Calculated properties

amorphous gallium zinc oxide (Ga:Zn = 5:1 in atomic ratio) with interstitial oxygen, averaged across sites
functional: r2SCAN
remark: a learned potential made the glass; not checked against measurements, and a related check on crystals missed; the RPA puts such levels lower in energy
transition level below conduction band (0/-2): 1.46 eV

F on O's site in amorphous Ga-Zn oxide (Ga:Zn = 1:2), at an O site originally bonded to Ga at 1.85 Å, Zn at 2.01 Å, Zn at 2.01 Å, Zn at 2.10 Å
functional: HISS
remark: a learned potential made the glass; not checked against measurements; one site in one model; may include the glass's own relaxation
transition level below conduction band (+1/-1): 0.32 eV

interstitial H in amorphous In2O3 (in cells of 150 atoms), sample #3, 150 atoms
functional: HSE06
remark: a learned potential made the glass; not checked against measurements; the RPA puts such levels lower in energy; the trap may ionise in a larger cell
transition level below conduction band (+1/-1, between each charge's most stable site): -1.52 eV

self-trapped holes (a peroxide at charge +2) in amorphous In-Ga oxide (In:Ga = 1:5), on atoms within a few Å of an O at the valence-band top, with original O–Ga bond lengths of 1.77 and 1.78 Å
functional: HSE06
remark: a learned potential made the glass; not checked against measurements, and a related check on crystals missed; one site in one model
transition level below conduction band (+2/0): 2.02 eV
transition level above valence band (+2/0): 1.09 eV

self-trapped holes (a peroxide at charge +2) in amorphous InGaZnO4 of low density (5.53 g/cm³), on atoms within a few Å of an O site at the VBM, initial bond lengths O–Ga 1.95 Å and O–Zn 1.97, 2.04, 2.08 Å
functional: HSE06 (relaxed in HSE06)
remark: a learned potential made the glass; not checked against measurements, and a related check on crystals missed; one site in one model; includes a lasting rearrangement of the glass; a lower form of another sort isn't counted
transition level below conduction band (+2/+1): 0.51 eV
transition level above valence band (+2/+1): 1.97 eV
transition level above valence band (+1/0): 0.32 eV

amorphous indium zinc oxide (In:Zn = 2:1 in atomic ratio) with interstitial oxygen, site whose relaxed geometry at charge 0 is a peroxide anion, cation neighbors In at 2.11 and 2.23 Å for one O, Zn at 1.97 Å and In at 2.20 Å for its partner
functional: r2SCAN
remark: a learned potential made the glass; not checked against measurements, and a related check on crystals missed; the RPA puts such levels lower in energy; one site in one model; includes a lasting rearrangement of the glass
transition level below conduction band (0/-2): 0.64 eV

self-trapped holes (a peroxide at charge +2) in amorphous Ga-Zn oxide (Ga:Zn = 1:5), on atoms within a few Å of an O site at the VBM, initial bond lengths O–Ga 1.89 Å and O–Zn 2.02, 2.08, 2.16 Å
functional: DD-PBE0
remark: a learned potential made the glass; not checked against measurements, and a related check on crystals missed; a single hole may be bound too weakly; one site in one model; includes a lasting rearrangement of the glass; a lower form of another sort isn't counted
transition level below conduction band (+2/+1): 1.01 eV
transition level below conduction band (+1/0): 2.87 eV
transition level above valence band (+2/+1): 2.62 eV
transition level above valence band (+1/0): 0.76 eV

molybdenite (MoS2) (P6_3/mmc, no. 194), F atom occupying a S lattice site (F_S)
functional: DD-RSH-CAM
remark: a charge may not be stable; this method missed its lab check
transition level below conduction band (0/-1): 0.02 eV

F on O's site in amorphous In-Ga-Zn oxide (In:Ga:Zn = 1:3:2), at an O site originally bonded to Ga at 1.89 Å, Zn at 1.99 Å, Zn at 1.99 Å, Zn at 2.00 Å
functional: HSE06 (relaxed in HSE06)
remark: a learned potential made the glass; not checked against measurements; one site in one model; one of its charges may have a lower form; the ion has left its site, so it's more like an interstitial near a neutral vacancy; includes a lasting rearrangement of the glass
transition level below conduction band (+1/-1): -0.69 eV

V_O defect in amorphous In-Si oxide, In/Si = 14/1, averaged across sites
functional: HSE06 (relaxed in HSE06)
remark: a learned potential made the glass; not checked against measurements; the RPA puts such levels lower in energy; leaves out sites that trap nothing, so probably too deep for the whole film; some of its traps are shallow in r2SCAN, and may ionise in a larger cell
transition level below conduction band (+2/0): -0.67 eV
transition level below conduction band (+2/0, after any downhill hop at each charge): -0.71 eV
transition level below conduction band (+2/0, with both charges kept at one site): -0.37 eV